(10$\bar{1}$0) Ag1 In3 La3 Rh2 surface (P$\bar{6}$2m, #189), slab thickness = 19.6 Å
functional: DFT-PBEsol
γ$_{surf}$: 1.1 J/m²

Al1 Ga3 P2 Sb2 (Pmm2, #25)
functional: GAM
ΔE$_f$: -0.1 eV per atom

Au3 La2 Rh1 Zn4 (P$\bar{4}$m2, #115), neutral Rh$_\text{Au}$ center (4-fold site), 30-atom host supercell
functional: DFT-PBEsol
average DOS within approximately ±0.4 eV of the Fermi level: 0.560 states/eV per atom

Mg1 Sc2 Sn2 (P4/mbm, #127)
functional: DFT (r2SCAN)
volume: 23 Å³/atom

Zr4C2TeSe (P-6m2), Ti substituting for Zr (site 1 of 2), 1 in 16
functional: r2SCAN+SOC
remark: doubtful: it includes the strain energy of another functional's geometry
substitution energy E$_{sub}$: 0.7 eV

ordered Ta$_{0.25}$Nb$_{0.75}$Mo (P2/m, #10)
functional: DFT-PBEsol
bulk modulus B$_0$: 235 GPa

FeRhNi2 (P4/mmm)
functional: DFT (LDA)
average DOS within approximately ±0.4 eV of the Fermi level: 1.185 states/eV per atom
near-E$_F$ spin polarization: -13.96 %
maximum local spin moment: 2.737 μ_B

Pt1 Rh1 Sc1 Sn1 (I$\bar{4}$m2, #119)
functional: PET-MAD-S 1.6 (machine-learned potential)
ΔE$_f$: -0.9 eV per atom

(10$\bar{1}$1) S3 Sr4 surface (R$\bar{3}$m, #166), slab thickness = 10.9 Å
functional: DFT-PBEsol
γ$_{surf}$: 0.9 J/m²

Co1 Mn1 Se2 (P$\bar{4}$m2, #115), two-dimensional structure, 1-layer
functional: rVV10+SOC
remark: doubtful
average DOS within approximately ±0.2 eV of the Fermi level: 0.904 states/eV per atom
maximum local spin moment: 2.483 μ_B
largest single-atom μ$_{orb}$ (magnitude): 0.076 μ_B

(11$\bar{2}$0) Ir3 Ru1 surface (R$\bar{3}$m, #166), slab thickness = 5.4 Å
functional: DFT (r2SCAN)
work function: 4.9 eV

Mo1 Pd1 Ta2 (P4/mmm, #123), W$_\text{Mo}$ center, 1 in every 8 substituted
functional: DFT (r2SCAN)
average DOS within approximately ±0.4 eV of the Fermi level: 0.770 states/eV per atom